First-principles data

According to rev-vdW-DF2, atomic H on RhSi(011) (MnP prototype, axes b < a < c, Si-terminated) precovered with 8.2 I per square nanometre (supercell area of 1.58 nm²) has a shortest bond from adsorbate H to surface Rh of 1.59 Å. At the DFT (LDA) level, the NbOI2-type TiOF2 monolayer (in a form with the cell's two metals shifted opposite ways, on its own relaxed lattice) (remark: not checked against measurements; the polar form is unstable) shows an energy relative to the polar form of -34.55 meV per 8-atom cell. According to LAK on r2SCAN geometries, an In atom (bonded to 5 O; 3.08 Å from the defect) at interstitial H (charge -1; as a hydroxyl; nearest metals In at 2.5 Å, Ga at 2.7 Å, In at 2.8 Å, In at 2.8 Å and In at 3.1 Å) in amorphous oxide of In and Ga in the atomic ratio 3:1 (remark: such values missed their lab check, which had only other elements; a learned potential made the glass; metals trap two of the electrons, and in HSE06 such forms are almost never as stable as charge +1; the sign means little, as η is near 1) has a quadrupole coupling C_Q of ¹¹⁵In of 168 MHz. At the DFT (LDA) level, polar orthorhombic HfO2 (space group Pca2_1) with 6.25% of the cations replaced by Y and 3.12% by Mo (fully relaxed (zero stress), one Hf29Y2MoO64 SQS realization, single ferroelectric domain, Voigt axes 1 ∥ long lattice vector and 3 ∥ P counted from fluorite) (remark: not checked against measurements) shows an elastic constant C44 of 92 GPa, an elastic constant C55 of 96 GPa and an elastic constant C66 of 136 GPa. According to optB88-vdW on rev-vdW-DF2 geometries, an ordered monolayer of the carboxylic acid C11H5F17O2 (R-COOH → RCOO* + ½ H2, R = 1H,1H,2H,2H-perfluorodecyl) on bare Ti(0001) (2.25 molecules per nm², 1 per cell) (remark: not checked against measurements; r2SCAN+rVV10's magnetism here may be an artefact; noisy by about 0.05 eV) has a work function of the uncoated surface of 4.58 eV. According to harmonic transition-state theory on r2SCAN+rVV10//rev-vdW-DF2, the reaction Ru(CH3)Cp(CO)2* → Ru(CH3)Cp(CO)* + CO* on Ru(0001) precovered with 10.1 O per nm² (1.59 nm² cell) (remark: the same calculation in rev-vdW-DF2 missed its lab check on clean surfaces' barriers; may be too fast, as any rise to the separated fragments isn't counted) has a log10 of the forward rate constant in s⁻¹ (200 °C) of 11.6, a log10 of the forward rate constant in s⁻¹ (300 °C) of 11.9, a log10 of the forward rate constant in s⁻¹ (400 °C) of 12.2 and a log10 of the reaction probability per collision from the gas (300 °C, if the layer doesn't block it) of 0.0. At the DFT-r2SCAN level, the F-vacancy pair (F_N–Vac_Ga) in wurtzite GaN (space group #186) (minimum-energy configuration at every charge state) (remark: not checked against measurements) shows a lowest principal value of the elastic dipole (positive if it expands the crystal) (charge 0) of 2.8 eV, a middle principal value of the elastic dipole (positive if it expands the crystal) (charge 0) of 5.4 eV and a highest principal value of the elastic dipole (positive if it expands the crystal) (charge 0) of 6.6 eV. According to DFT-PBEsol, the band of the bend of OH bonded to Hf and two La (the 4th highest in wavenumber of 4 such; one mode per cell) at the reacting site before the step O-HfCl3* + H2O → O-HfCl2(OH)* + HCl (earlier: HfCl4 binds at O-H and loses Cl as HCl) on hydroxylated hexagonal La2O3(0001), with 10.0 OH per nm² (1.2 nm² cell) (remark: such values missed their lab check in r2SCAN+rVV10; one of several forms of this termination; less sure, as it couples to atoms that were held) has a harmonic wavenumber of 566 cm-1. At the ωB97M-V/SMD//B3LYP-D4 level, the aqueous cleavage of the Si-H bond of Si-H at a corner of a ten-atom cage cut from silicon and capped with H, as on a (111) face (a cluster model of silicon) by HF with H3O⁺ (3 further explicit waters, etchant at 1 mol/L, its parts already together, direct path with no adduct) (remark: this method missed its lab check) shows a gas-phase electronic part of the Gibbs energy barrier at 25 °C of 111.4 kJ/mol, a continuum solvation part of the Gibbs energy barrier at 25 °C of -22.1 kJ/mol, a zero-point part of the Gibbs energy barrier at 25 °C of 0.9 kJ/mol, a thermal enthalpy part of the Gibbs energy barrier at 25 °C of 3.2 kJ/mol and an entropic (-TΔS) part of the Gibbs energy barrier at 25 °C of 49.7 kJ/mol. At the DFT-r2SCAN level, a free-standing wire, 0.47 nm across and running along [100], of Al3Zr (space group #139) (D0_23, 4-atom axial repeat (Al3Zr), T = 300 K, axial transport) (remark: not checked against measurements; magnetic here, unlike the bulk, perhaps spuriously; functionals differ widely on its moments) shows a ballistic conductance (Fermi level shifted by -0.2 eV) of 1.10 G₀, a ballistic conductance (Fermi level shifted by -0.1 eV) of 1.22 G₀, a ballistic conductance (Fermi level shifted by +0.1 eV) of 0.874 G₀ and a ballistic conductance (Fermi level shifted by +0.2 eV) of 1.35 G₀. According to r2SCAN+rVV10//rev-vdW-DF2, RuH2* + H* -> RuH* + H2* on Al/Ru-terminated RuAl (110) (remark: this method puts whole depositions too far uphill; the energy of spin polarization is rev-vdW-DF2's; the slab's lower magnetic state isn't used) has a reaction energy (each species adsorbed separately) of 0.29 eV. At the r2SCAN on HSE06 geometries level, Ba on Hf's site next to interstitial F in monoclinic HfO2 (space group P21/c) (charge 0, spin 1/2, about C1 symmetry) (remark: a lower, rearranged state exists) shows a net spin on all the Ba atoms of 0.04 electrons, a net spin on all the F atoms of 0.00 electrons, a net spin on all the Hf atoms of -0.03 electrons and a net spin on all the O atoms of 0.99 electrons. According to DFT-r2SCAN, BAs (space group #216) (tensile loading in the [221] direction, uniaxial stress state) has a strain energy (at 15% tensile strain) of 228.0 meV/atom, a strain energy (at 17.5% tensile strain) of 288.4 meV/atom and a strain energy (at 20% tensile strain) of 344.1 meV/atom. At the HSE06-D3(BJ)//r2SCAN+rVV10 with a ωB97M-V cluster correction level, the reaction O-SnI3* + H2O → O-SnI2(OH)* + HI (co-reactant's ligand exchange; following O-H* + SnI4 → O-SnI3* + HI; the grafted Sn is bonded to one O of the surface) on (101) face of α-cristobalite (SiO2) bearing 4.9 single silanols (≡Si–OH) per square nanometre (cell area 1.63 nm²) (remark: r2SCAN+rVV10 missed its lab check on barriers; the saddle may be that of another motion) shows an activation barrier (from the adsorbed state) of 1.24 eV, a transition-state energy (relative to the separated reactants) of 0.45 eV, a reverse barrier (from an intermediate) of 0.27 eV and an overall barrier (largest rise from any state to a later one, desorption included) of 1.52 eV. At the r2SCAN+rVV10 level, interstitial Li in AlSb (space group F-43m) shows a Bader charge of the Li atom (defect charge +1) of 0.87 e. According to r2SCAN with HSE06 band edges, a S-for-As substitution (S_As) in luzonite Ga0.75Al0.25As (space group #215) (ordered alloy, under the most favorable growth conditions for the defect, Δμ_S = -1.84 eV and Δμ_As = -0.9 eV relative to the elemental phases) (remark: not checked against measurements) has a formation energy with Fermi level at valence band top (charge +1) of -0.12 eV, a formation energy with Fermi level at valence band top (charge -1) of 3.56 eV and a formation energy with Fermi level in mid gap of 0.72 eV.